DFT results

* cubic Laves phase CaPt2: r²SCAN density 12.76 g/cm³, energy above competing phases -99 meV/atom, cohesive energy 5.51 eV/atom, states at Fermi level 0.68 per eV per atom
* Ta2GaC MAX phase: r²SCAN density 13.00 g/cm³, energy above competing phases -11 meV/atom, cohesive energy 7.17 eV/atom, states at Fermi level 0.38 per eV per atom; vs lab value: density = 13.05 g/cm³ (theoretical density from lattice parameters)
* HgZn2S3 in No. 9: r²SCAN density 5.51 g/cm³, energy above competing phases 19 meV/atom, cohesive energy 2.76 eV/atom
* MoTeSe in No. 186: r2SCAN+rVV10 density 7.29 g/cm³, energy above competing phases 24 meV/atom, cohesive energy 4.24 eV/atom
* Pr4GaGe3 in No. 25: GGA-PBEsol density 7.02 g/cm³, energy above competing phases 3 meV/atom, states at Fermi level 0.89 per eV per atom
* Nd4CS2 in No. 65: r2SCAN+rVV10 density 6.04 g/cm³, energy above competing phases 30 meV/atom, states at Fermi level 0.38 per eV per atom
* LaTh4As5 in No. 12: r²SCAN density 8.68 g/cm³, energy above competing phases 2 meV/atom, cohesive energy 5.85 eV/atom, states at Fermi level 0.57 per eV per atom
* Al5As3Se3 in No. 8: r²SCAN density 3.76 g/cm³, energy above competing phases 16 meV/atom, cohesive energy 3.89 eV/atom
* CuZnW2O8 in No. 2: r2SCAN+U density 7.86 g/cm³, energy above competing phases 8 meV/atom
* Sr2CuSi3 in No. 69: r²SCAN density 3.96 g/cm³, energy above competing phases -78 meV/atom, cohesive energy 4.13 eV/atom, states at Fermi level 0.13 per eV per atom
* Ga3Se in No. 166: r2SCAN+rVV10 density 6.11 g/cm³, energy above competing phases 203 meV/atom, cohesive energy 3.08 eV/atom, states at Fermi level 0.32 per eV per atom
* Ge5Te6 in R-3m: GGA-PBEsol density 6.50 g/cm³, energy above competing phases 6 meV/atom, states at Fermi level 0.54 per eV per atom
* Ba2AuInO4 in P4/mmm: r²SCAN density 7.27 g/cm³, energy above competing phases -14 meV/atom
* L12 YPt3 in No. 221: r²SCAN density 16.24 g/cm³, energy above competing phases -71 meV/atom, states at Fermi level 0.72 per eV per atom
* Y8Si11 in No. 44: r²SCAN density 4.35 g/cm³, energy above competing phases 4 meV/atom, cohesive energy 5.22 eV/atom, states at Fermi level 0.38 per eV per atom
* HgS in P63mc: r²SCAN density 7.42 g/cm³, energy above competing phases 31 meV/atom, cohesive energy 1.92 eV/atom; vs lab value: HgS (phase not stated): cohesive energy = 95 kcal/mol, or 2.06 eV per atom; HgS (trigonal, red, P3121): density = 8.1 g/cm³ (293 K)
* Sr3AlSb3 in No. 64: r2SCAN+rVV10 density 4.56 g/cm³, energy above competing phases -25 meV/atom, cohesive energy 3.64 eV/atom; vs lab value: density = 4.58 g/cm³ (orthorhombic, X-ray density)
* ScHfSi2 in No. 38: r²SCAN density 6.68 g/cm³, energy above competing phases 16 meV/atom, cohesive energy 5.78 eV/atom, states at Fermi level 0.37 per eV per atom
* BeAl2S4 in No. 121: r2SCAN+rVV10 density 2.39 g/cm³, energy above competing phases -2 meV/atom, cohesive energy 4.63 eV/atom
* WRe3 in No. 187: r²SCAN density 20.46 g/cm³, energy above competing phases 175 meV/atom, cohesive energy 7.49 eV/atom, states at Fermi level 0.95 per eV per atom
* Sm3AlO6 in No. 36: r²SCAN density 6.80 g/cm³, energy above competing phases 14 meV/atom
* rhombohedral perovskite BiAlO3: r2SCAN+rVV10 density 8.58 g/cm³, energy above competing phases 30 meV/atom, cohesive energy 5.31 eV/atom; vs lab value: density = 8.201 g/cm³ (perovskite, from unit-cell volume)
* La3AlTe6 in No. 36: r²SCAN density 5.50 g/cm³, energy above competing phases 17 meV/atom, cohesive energy 4.44 eV/atom
* Ba4RuO6 in R-3c: r²SCAN density 6.47 g/cm³, energy above competing phases 2 meV/atom, cohesive energy 5.31 eV/atom